Calculated properties

We ran DFT-PBE on a neutral Sb-on-Te antisite (site 1 of 6) in a sheet of Bi3SbTe6 (20-atom cell) and found that its thickness d from the bottommost to the topmost atom is 7.650 angstrom, its average outward displacement of the defect's nearest neighbors is -0.110 angstrom and its maximum atomic displacement in the host lattice is 0.132 angstrom.
When HfGeSi4N8 [Pm] is calculated with DFT-PBE (remark: doubtful: it includes the strain energy of another functional's geometry), the alloy formation enthalpy from the P21/m parent compounds GeSi₂N₄ and HfSi₂N₄ is 30.69 meV per atom.
Experiment gives bulk AlN (2H, P63mc) a band gap of 6.2 eV (300 K). We ran DFT-PBEsol on wurtzite aluminum nitride(112̄0) [P6₃mc, hexagonal] (9.3 Å slab) and found that its calculated lowest direct bandgap is 3.011 eV.
When the (001) surface of SnGe [Pmma] (18.8 Å film, hydrogen-capped) is calculated with DFT (r2SCAN), the work function φ is 4.6 eV.
When the (010) surface of GaNbO4 [Cmmm] (6.7 Å film) is calculated with HSE06@PBE, the calculated band-gap energy is 4.8 eV.
Measurements on ZnS (F-43m) find a shear modulus of 31.5 GPa (sphalerite, 298 K), a Young's modulus of 74.5 GPa (zinc blende), a C11 of 104.62 GPa (β, single crystal), a C12 of 62.7 GPa (zinc blende), a C44 of 46.2 GPa (cubic ZnS structure) and a Poisson's ratio of 0.31 (sphalerite). We ran DFT-PBEsol on sphalerite (zinc(II) sulfide) and found that its Hill shear modulus is 34.56 GPa, its polycrystalline Young's modulus (Hill) is 90.59 GPa, its stiffness matrix element C11 is 107.6 GPa, its stiffness matrix element C12 is 65.78 GPa, its stiffness matrix element C44 is 48.39 GPa and its polycrystalline Poisson's ratio ν (Hill average) is 0.311.
When the (110) surface of LiAsSe2 [C2/m] (10.8 Å film) is calculated with HSE06@PBE (remark: doubtful: the cells may differ in a second way, such as a distortion that only some of them made, so their differences needn't come from the stated change), the electron affinity (EA) is 4.6 eV.
When scheelite-type lutetium orthovanadate(001) (11.0 Å slab) is calculated with MACE-MPA-0+D3(BJ) (machine-learned potential), the surface energy γ is 1.0 J/m².
When cubic ordered In₀.₇₅Ga₀.₂₅Sb [P4̄3m, cubic] is calculated with DFT-PBE (remark: doubtful), the aggregate shear-wave velocity VS is 1.662 km/s and the Debye temperature from elastic constants is 169.9 K.
We ran DFT-PBEsol on Nb incorporated on the Ru sublattice (NbRu) in rutile ruthenium oxide (1 in every 8 substituted) and found that its ΔE_sub is -4.7 eV.
When monoclinic LiNa₃Ge₈N₁₂ [Cm, monoclinic] is calculated with DFT-PBEsol, the volumetric mass density is 4.756 g/cc, the average nearest-neighbor distance is 1.901 angstrom, the lattice parameter a is 11.72 angstrom, the b is 9.825 angstrom, the unit-cell parameter c is 5.735 angstrom and the interaxial angle β in the conventional cell is 119.3 degrees.
We ran PBE0@PBE on a neutral Sn self-interstitial (Snᵢ) in orthorhombic SnZrHf₂O₈ [Fmm2, orthorhombic] (supercell size: 24 atoms) and found that its calculated widest gap in the density of states around EF is 2.273 eV and its calculated energy of the lowest unoccupied state relative to the highest occupied state is 2.273 eV.
When tetragonal ZrAs₂S₆ [P4₂/m, tetragonal] is calculated with DFT-PBE, the volumetric mass density is 2.741 g/cc, the average nearest-neighbor distance is 2.220 angstrom, the lattice parameter a is 7.373 angstrom, the unit-cell parameter c is 9.660 angstrom and the average nearest-neighbor distance around As (CN = 4) is 2.281 angstrom.
When trigonal ordered Mg₀.₅Zn₀.₅Te [P3m1, trigonal] is calculated with HSE06@PBE, the calculated band-gap energy is 2.1 eV.
When orthorhombic Hg₄CdSe₄Te [Imm2, orthorhombic] is calculated with Stillinger-Weber (force field), the cell volume per atom is 29 Å³/atom.
When cubic cerium monotelluride(110) [Pm3̄m, cubic] (10.6 Å slab) is calculated with DFT (LDA), the magnetization M is 0.6 μB/atom.